formula; space group; system; theory; remark; result
Ta5C3P2; R-3m; uniaxial strain ∥ [0001]: -1.5%; PET-OMat-S (machine-learned potential); -; "strain energy per atom 2.010 meV/atom; uniaxial tensile stress (negative in compression) -3.484 GPa"
Cu3Ir2Ni; Pmmm; -; r²SCAN; -; Debye characteristic temperature from elastic data 344.7 K
Au2GeSe3; Cc; -; r²SCAN; -; directional harmonic mean hole mass ⟨1/m_h*⟩⁻¹ 0.768 mₑ
ZrHf5C2; C2; in the Hf5ZrO2 lattice; PBEsol; -; density of states within about 0.2 eV of the Fermi energy 0.732 states/eV per atom
TiSn2O6; P-31m; on the lattice of ZrSn2O6; DSH; -; calculated E_g 4.43 eV
Mg2Cd2ZnS5; Imm2; -; PBEsol; -; ΔH_f -0.97 eV/atom
rhombohedral Bi2Se3; R-3m; uniaxial ε_[1-100] = +3%, ε_⊥ = 0; rev-vdW-DF2; -; "strain energy per atom 6.253 meV/atom; uniaxial tensile stress (negative in compression) 2.281 GPa"
Ga4As3N; Pm-3m; -; PET-OMat-S (machine-learned potential); -; ΔH_f 0.31 eV/atom
C7H7Cl2CuN7; P-1; -; DD-r2SCANH; -; calculated E_g 4.45 eV
CS2; Cmce; external pressure of 4 GPa; HSE06+D3; -; calculated E_g 3.21 eV
ilmenite-type ZnSnO3; R-3; -1% uniaxial strain along [0001]; PBEsol+D3; -; volume per atom 11.4 Å³ per atom
MgGeO3; P21/m; -; rev-vdW-DF2; -; average electron effective mass 0.37 mₑ
C15 Cr2Ti; -; uniaxial strain ∥ [111]: -2.4%; PET-OMAD-S (machine-learned potential); -; "strain energy per atom 3.771 meV/atom; uniaxial tensile stress (negative in compression) -3.892 GPa"
CuFe2Si; Fm-3m; -; MACE-MPA-0 (machine-learned potential); -; "G_H 44.44 GPa; Young's modulus (Voigt–Reuss–Hill average) 123.5 GPa; elastic stiffness constant C11 196.9 GPa; elastic stiffness constant C12 181.1 GPa; elastic stiffness constant C44 113.0 GPa; ν_H 0.390"
Zn3Cd2S2Te3; R3m; ε_biax = +2% in the (0001) plane, all other strains zero; Stillinger-Weber (force field); -; "strain energy per atom 9.217 meV/atom; mean in-plane normal stress in the tension-positive convention 2.587 GPa"
2H-AlAgO2; -; under +2.25% shear between [0001] and [11-20]; HSE06; -; "calculated min. direct gap 4.206 eV; strain energy per atom 0.322 meV/atom; σ_shear 0.377 GPa"
Zn2Cd2SSe2Te; Amm2; -; HSE06; -; average electron effective mass 0.14 mₑ
SrPbPBr; Pmm2; -; rVV10; -; median of the energy distribution of optical transitions 3.370 eV
Mo2PtSe2Te4; P-6m2; -; r2SCAN+rVV10; -; density of states within about 0.2 eV of the Fermi energy 0.358 states/eV per atom
Al5CoNbTi3; P4mm; uniaxial ε_[001] = -3%, ε_⊥ = 0; PBEsol; -; "density of states within about 0.2 eV of the Fermi energy 0.753 states/eV per atom; strain energy per atom 9.749 meV/atom; uniaxial tensile stress (negative in compression) -6.420 GPa"
ZrCuAu2Te4; I-42m; -; r2SCAN+SOC; -; ΔH_f -0.24 eV/atom
RhAuCu4; Pmmm; +3% biaxial strain in the (001) plane; PBEsol; -; volume per atom 13.2 Å³ per atom
In3Cs3P2; R-3m; -; SevenNet-0 (machine-learned potential); doubtful: it relaxed to a cell whose proportions differ from the given one's by over 8%; lowest optical phonon frequency at Γ (imaginary shown as negative) 19.62 cm-1
AlBiS; Cmc21; -3% biaxial strain in the (001) plane, other dimensions held; SOGGA; doubtful; strain energy per atom 16.61 meV/atom